First-principles data

crystal & space group & functional & lowest optical phonon frequency at Γ (imaginary shown as negative) [cm-1] \\
\hline
NaVNiAs₂ & I4̄m2, #119 & r²SCAN & 104.5 \\